Compound  Space group  Case  Theory  Remark  Result  experiment
bixbyite In₂O₃  Ia-3  vacancy-magnesium pair (Va_In–Mg_In), charge -1, spin 1/2, on the In site with 6 O at a mean 2.18 Å and the In site with 6 O at a mean 2.19 Å, about C1 symmetry, nucleus: O with 4 In at 2.16 to 2.26 Å, 3.61 Å from the atom with the most spin  HSE  -  ¹⁷O principal hyperfine coupling constant (smallest in magnitude) -2.06 MHz; ¹⁷O A-tensor eigenvalue of intermediate magnitude -2.30 MHz; largest-magnitude principal value of the ¹⁷O hyperfine tensor -11.2 MHz; core contribution to the ¹⁷O Fermi contact term 2.27 MHz  -
SiCl* + H* → HCl* + Si* on Mo(111)  -  -  harmonic transition-state theory on rev-vdW-DF2  this method missed its lab check on barriers; probably too high; only an estimate, as no saddle converged; a reactant or product has no intact minimum  log₁₀(k_1/s⁻¹), forward step, per site with θ = 1 for each adsorbed reactant, T = 200 °C -0.1; log₁₀(k_1/s⁻¹), forward step, per site with θ = 1 for each adsorbed reactant, T = 300 °C 2.4; log₁₀(k_1/s⁻¹), forward step, per site with θ = 1 for each adsorbed reactant, T = 400 °C 4.2  -
alpha-quartz SiO₂  -  phosphorus substitutional on oxygen, in its lowest form at each charge  r²SCAN  not checked against measurements  relaxation volume ΔV_rel of the 0 charge state 24.8 Å^3  -
wurtzite-structure GaN with 8.33% of its cation sites occupied by In  -  stress-free, one quasi-random Ga44In4N48 cell, lowest unconstrained path found for polarization reversal in 48 formula units  HSE06 on r²SCAN+rVV10 geometries  not checked against measurements  switching barrier E_b 109.8 meV per formula unit  -
amorphous Ta₂O₅ film surface with an areal OH density of 4.7/nm²  -  reaction Mo(CO)6 → Mo(CO)5* + CO, 1.27 nm² cell  ωB97M-V//r²SCAN+rVV10  r2SCAN+rVV10 missed its lab check on barriers; one patch of a glass that a learned potential made; the slab has a lower form  ΔE‡ (from the adsorbed state) 1.25 eV; E_TS − E(separated reactants) 0.40 eV  -
AlH(CH3) adsorbed on Al-terminated θ-CuAl2(001) precovered with 2.2 acac per nm²  -  1.83 nm² cell, acac: acetylacetonate  r²SCAN+rVV10//rev-vdW-DF2  the same calculation in rev-vdW-DF2 missed its lab check on clean surfaces; the surface itself rearranges; the layer has a lower arrangement that the search missed; the clean surface's cell may differ in width  adsorption energy difference from the bare surface (positive if weaker) -0.43 eV  -
C-for-N substitution at the (10-10) 180° domain wall of wurtzite-structure AlN  -  the zigzag inversion boundary IDB*, at +4% biaxial strain across the polar axis, charge -1, one defect per 94 Å² of wall, wall moving held flat  PBEsol on r²SCAN+rVV10 geometries  not checked against measurements  energy barrier for moving the defect-free domain wall over the same wall area 1.765 eV  -
anti-rutile Ti₂N  -  -  HSE  not checked against measurements  ballistic conductance per unit area across the (001) plane 0.823 ×10¹⁵ S/m²; ballistic conductance per unit area across the (100) plane 0.418 ×10¹⁵ S/m²; ballistic conductance per unit area across the (110) plane 0.414 ×10¹⁵ S/m²; ballistic conductance per unit area across the (101) plane 0.744 ×10¹⁵ S/m²; ballistic conductance per unit area across the (111) plane 0.694 ×10¹⁵ S/m²; ballistic conductance per area, mean over all planes 0.582 ×10¹⁵ S/m²  -
amorphous InGaZnO4 of low density (4.75 g/cm³)  -  Zn atom (bonded to 4 O; to 5 O without the defect; 2.59 Å from the defect) at an O vacancy holding one H (charge -1; as H on metal; the missing O was bonded to 2 In, 1 Ga and 1 Zn; nearest metals Ga at 1.7 Å, Zn at 2.6 Å, In at 2.6 Å, In at 3.0 Å and Zn at 3.4 Å)  HSE06 on r²SCAN geometries  such values missed their lab check; a learned potential made the glass; it may ionize in a larger cell; metals trap two of the electrons, and in HSE06 such forms are almost never as stable as charge +1; includes a lasting rearrangement of the glass; the sign means little, as η is near 1  C_Q (e²qQ/h) of ⁶⁷Zn -42.4 MHz  -
Si(001)-(2×1):H surface, apart from the reacting sites  -  reaction SiH3Cl(g) → SiH3* + Cl* (dissociative adsorption; SiH3 goes to the Ge atom and Cl to the Si atom) at neighbouring atoms of two dimers in one row (bare Si and bare Ge), 2.36 nm² cell  HSE06-D3(BJ)//r²SCAN+rVV10  not checked against measurements  reactant adsorption energy (negative if bound) -0.66 eV; ΔE_rxn from the separated reactants to the product -2.56 eV  -
(0001)-oriented α-Al₂O₃ with a hydroxylated surface (15.3 bridging OH sites/nm²)  -  band of the bend of OH bonded to two Al (the 3rd highest in wavenumber of 3 such; one mode per cell) at the reacting site before the step O-H* + SiMe2(NMe2)2 → O-SiMe2(NMe2)* + HNMe2, 1.4 nm² cell  GGA-PBEsol  not checked against measurements; less sure, as it couples to atoms that were held; rough, from few k-points  in-plane infrared intensity I_x + I_y per cell 630 km/mol  -
layer of Rh adatoms on Si-terminated RhSi (011) (MnP-type, axes b < a < c)  -  1.58 nm² cell  rev-vdW-DF2  the surface itself rearranges; lies above a mixture of thinner and denser layers in rev-vdW-DF2  Φ at 7.6 adsorbates per nm² 4.77 eV; average Bader charge per adsorbate at a coverage of 7.6 nm⁻² -0.43 e; Φ at 10.1 adsorbates per nm² 4.77 eV; average Bader charge per adsorbate at a coverage of 10.1 nm⁻² -0.40 e; Φ at 15.2 adsorbates per nm² 4.91 eV; average Bader charge per adsorbate at a coverage of 15.2 nm⁻² -0.34 e  -
RuF₂ + H⁺ + 2e⁻ channel in the electron ionization of gas-phase RuHF₂  -  -  CCSD(T)//ωB97X-D3(BJ)  not checked against measurements  thermochemical threshold E_th(0 K) 15.91 eV  -
gas-phase dissociative ionization e⁻ + SiHEt3 → SiHEt2⁺ + C2H5 + 2 e⁻  -  -  r²SCAN-D4//ωB97X-D3(BJ)  not checked against measurements  thermochemical threshold E_th(0 K) 9.94 eV  -
bare C54-TiSi2(001)  -  HfCl4 adsorbed on a full inhibitor layer of 3-hexyne (bound by hexyne → C6H9* + H*; 2.6 per nm²), 1.57 nm² cell  r²SCAN+rVV10  not checked against measurements; the slab has a lower form  molecular adsorption energy, E(surface + molecule) − E(surface) − E(molecule) -0.45 eV  -
aqueous cleavage of the B-N bond of B(OH)2-NHB(NH2)2 (a cluster model of boron nitride) by F⁻  -  3 further explicit waters, etchant at 1 mol/L, associative path  ωB97M-V/C-PCM//B3LYP-D4  this method missed its lab check  activation free energy at 25 °C (largest rise from the reactants or any earlier minimum) 78.0 kJ mol⁻¹; log10 of the pseudo-first-order Eyring rate constant per bond in s⁻¹ at 25 °C and 1 mol/L etchant -0.9  -
a shorted capacitor of polar (Pca21) Hf0.5Zr0.5O2 (001) between W(110) electrodes  -  8 cation planes thick, ordered alloy, bcc W strained to fit the film, abrupt single-domain model, polarization counted from cubic fluorite, with 1/2 H added for each outermost cation at its top interface, polarized toward the top interface  RPBE on r²SCAN+rVV10 geometries  the same calculation in HSE06 missed its lab check  Schottky barrier for electrons Φ_Bn (P away from the contact) 1.42 eV; Schottky barrier for electrons Φ_Bn (P toward the contact) 1.56 eV; φ_Bp at the interface where P points from the electrode into the film 2.75 eV; φ_Bp at the interface where P points from the film into the electrode 2.60 eV  -
amorphous In-Ga-Zn oxide (In:Ga:Zn = 2:1:3)  -  O atom (bonded to 2 In and 2 Zn; 2.96 Å from the defect) at an O vacancy holding two H (charge 0; as two H on metals; the missing O was bonded to 1 In, 1 Ga and 2 Zn; nearest metals Ga at 1.9 Å, Zn at 2.1 Å, Zn at 2.1 Å, In at 2.4 Å and Zn at 3.3 Å)  LAK on r²SCAN geometries  such values missed their lab check; a learned potential made the glass  electric quadrupole coupling constant C_Q of the O-17 nucleus 5.19 MHz  -
clean Si(001)-(2×1) with one top-layer Sb neighbour that is not bonded to the reaction site, at the nearest like site  -  reaction PH3(g) → PH2* + H* (dissociative adsorption) at the two atoms of one dimer (bare Si and bare Si), 2.36 nm² cell  transition-state theory on HSE06-D3(BJ)//r²SCAN+rVV10  r2SCAN+rVV10 missed its lab check on barriers; the adsorbed state is at another site  common logarithm of the rate constant in s⁻¹ for the adsorbed reactant to cross the barrier at 400 °C 7.0; common logarithm of the rate constant in s⁻¹ for the adsorbed reactant to cross the barrier at 600 °C 8.3; common logarithm of the rate constant in s⁻¹ for the adsorbed reactant to cross the barrier at 800 °C 9.1; common logarithm of the rate constant in s⁻¹ for the adsorbed reactant to cross the barrier at 1000 °C 9.6  -
monoclinic HfO₂  -  ruthenium interstitial defect, net spin 1 μB at charge -1 and 0 μB at charge -2  HSE  one charge is never the lowest (negative U); the host also self-traps holes; such energies were too low in their lab check  vertical emission energy for radiative hole capture at charge state -2 3.77 eV; vertical photoionisation energy for hole release from charge state -1 5.69 eV  -
cyclo[C(CH₂CH₃)(SiH)CHCHCHCH] adsorbate on Ni-terminated Ni₂Si(100) in the δ phase (setting with b < a < c)  -  -  rev-vdW-DF2  -  length of the Si–H bond in the adsorbed state 1.79 Å  -
Nb₃AsTe₃  P6₃/m  r2SCAN structure  HSE06 + Boltzmann transport with a constant mean free path  not checked against measurements  transverse orbital magnetoresistance Δρ/ρ at Bλ = 100 T nm (averaged over three axes) 3.4 %; transverse orbital magnetoresistance Δρ/ρ at Bλ = 1000 T nm (averaged over three axes) 98 %; orbital Δρ_∥/ρ_0 averaged over three axes at Bℓ = 100 T·nm 1.6 %; orbital Δρ_∥/ρ_0 averaged over three axes at Bℓ = 1000 T·nm 39 %  -
MFM capacitor at 0 V (ferroelectric: tetragonal P4mm PbTiO₃ (001), both electrodes: Pd (001))  -  16 cation planes thick, ending in TiO2 below and PbO above, fcc Pd strained to fit the film, abrupt single-domain model, polarized toward the top interface  RPBE on r²SCAN+rVV10 geometries  the same calculation in HSE06 missed its lab check  Schottky barrier for electrons Φ_Bn (P away from the contact) 0.99 eV; Schottky barrier for electrons Φ_Bn (P toward the contact) 0.53 eV; φ_Bp at the interface where P points from the electrode into the film 0.77 eV; φ_Bp at the interface where P points from the film into the electrode 1.23 eV  -
NbSi₂(10-12) surface  P6₄22  outer planes as cut: Nb/Nb/Si/Si at depths of 0.0/0.4/0.5/0.8 Å  r²SCAN+rVV10//rev-vdW-DF2  not checked against measurements  workfunction 3.84 eV  NbSi2 (P6222): work function = 4.19 eV (298 K)
SnF₅(OH)²⁻ ion in water solution  -  octahedral, singlet  ωB97M-V/SMD//B3LYP-D4 with 12 explicit outer waters  -  net intrinsic atomic orbital charge of the outer-sphere water molecules -0.36 e  -
near-interface V_N, SiO₂ on the polar faces of GaN  -  5.9 Å into the GaN from interface 2, the N face, (000-1), of GaN against SiO2, at a site bonded to 4 Ga  HSE  one site in one model; a metastable level; not converged with the cell's size; an unsure charge correction; this method missed its lab check  ε(+3/+2) − E_VBM, GaN 0.72 eV; trap depth below the GaN conduction band edge, +3/+2 transition 2.49 eV; ε(+3/+2) − E_VBM, a-SiO₂ 1.80 eV; E_CBM(a-SiO₂) − ε(+3/+2) 5.67 eV  -
amorphous indium gallium zinc oxide with an atomic ratio of In:Ga:Zn = 3:1:1  -  O atom (neighbours In at 2.05 Å (which has 5 O), In at 2.25 Å (5 O), In at 2.27 Å (5 O), In at 2.32 Å (6 O)), defect-free, quenched sample 1  HSE06 ΔSCF on r²SCAN geometries  not checked against measurements; a learned potential made the glass  E_B(O 1s) − ⟨E_B(O 1s, defect-free film)⟩ 0.03 eV  -
clean Ru(0001)  -  surface Ru atom (bonded to 9 Ru, and to Co of the adsorbate; level with the adsorbate-free surface's top heavy atom; one of 3 alike) beside the adsorbed product of the step Co(C5H5)(CO)* → Co(C5H5)* + CO* (earlier: CoCp(CO)2 dissociates at its bond to CO), coverage 0.99 per nm²  r²SCAN ΔSCF on r²SCAN+rVV10 geometries  its lab check passed, but had no case like this; not fully relaxed in its magnetic state; may be in another magnetic state; the product may have lower forms  Ru 3d5/2 core-level binding energy (CLBE, Fermi-level reference, aligned to one measured peak) 279.79 eV; Ru 3d5/2 binding energy shift relative to the substrate peak -0.20 eV; Ru 3d5/2 core-level shift excluding final-state screening, relative to the same line of the substrate -0.15 eV; screening component of the substrate-referenced ruthenium 3d5/2 binding-energy shift -0.05 eV  -
t-phase Hf₀.₅Zr₀.₅O₂ (space group P42/nmc) with 3.12 cation% Ga and 3.12 cation% Ta  -  stress-free, one quasi-random Hf15Zr15GaTaO64 cell  r²SCAN+rVV10  -  effective coordination number of Ga 4.0; mean bond length at Ga sites 1.891 Å; effective coordination number of Hf 6.5; mean bond length at Hf sites 2.130 Å; effective coordination number of Zr 6.5; mean bond length at Zr sites 2.145 Å  -
CH₃CH₂CH₂CH₃ adspecies on the Si termination of Mo₃Si(110)  -  -  rev-vdW-DF2  -  adsorption zero-point energy difference, adsorbed minus free state -0.01 eV; Bader net charge Q_ads -0.04 e; ΔΦ_ads at an area of 1.35 nm² per adsorbate -0.24 eV; highest unscaled harmonic adsorbate frequency ω_max 3002 1/cm  -
initially bare monoclinic ZrO2(-111), after replacing 6.8 O per nm² by 2 F each  -  1.33 nm² cell  r²SCAN+rVV10  from a provisional projection  mean ICOHP per F-Zr bond, added F with 1 Zr neighbors -7.04 eV; mean F-Zr bond order (ICOBI) for added F bonded to 1 Zr 0.91  -
gaseous ZnO  -  name: zinc monoxide  binary-encounter-Bethe (BEB) theory on Hartree-Fock orbitals with an ωB97M-V threshold  not checked against measurements; its ionization threshold is unsure; spin-contaminated  total electron-impact ionization cross section at 70 eV 4.28 Å²; total electron-impact ionization cross section at 100 eV 4.34 Å²; total electron-impact ionization cross section at 200 eV 3.84 Å²; total electron-impact ionization cross section at 500 eV 2.61 Å²; total electron-impact ionization cross section at 1000 eV 1.71 Å²  -